{"formula": "ordered Si0.5Sn0.5 (001) surface", "sg": "No. 95", "case": "H-terminated 8.9 Å slab", "xc": "LAK", "calculated bandgap energy [eV]": 1.7}
{"formula": "BaCaZnP2", "sg": "Cmc21", "case": "(100) surface, 8.3 Å film", "xc": "PET-OMat-S (machine-learned potential)", "specific surface energy [J/m²]": 0.8}
{"formula": "WAlO4", "sg": "No. 12", "case": "In at the Al position, 1 in every 8 substituted", "xc": "r2SCAN+SOC", "remark": "doubtful: the cells may differ in a second way, such as a distortion that only some of them made, so their differences needn't come from the stated change", "calculated largest energy gap near the Fermi level [eV]": 1.292, "calculated energy gap between occupied and unoccupied states [eV]": 1.292}
{"formula": "HfIr6Ga5", "sg": "Immm", "case": "neutral Ir-on-Ga antisite (next to 6 Ga and 8 Ir), 24-atom cell, from the pure elements", "xc": "HSE", "remark": "doubtful: it includes the strain energy of another functional's geometry", "formation energy E_f [eV]": 1.5}
{"formula": "B20 NiSi", "sg": "P213", "case": "(001) surface, 8.9 Å film", "xc": "r²SCAN", "mean NN distance [Å]": 2.309, "slab thickness d between the centres of the outermost atoms [Å]": 7.626, "minimum distance between any two atoms [Å]": 2.258}
{"formula": "AgNi2AsO6", "sg": "No. 146", "xc": "PBEsol+DMFT", "largest long-lived d-shell local moment in the paramagnetic state [Bohr magnetons]": 1.882, "max. instantaneous d moment [Bohr magnetons]": 1.923}
{"formula": "RbNa2SbO4", "sg": "No. 121", "xc": "GGA-PBEsol", "bulk modulus K [GPa]": 39}
{"formula": "LaRh2P2", "sg": "No. 154", "xc": "SCAN+rVV10", "N(E) within ~0.4 eV of E_F [states/eV per atom]": 0.543}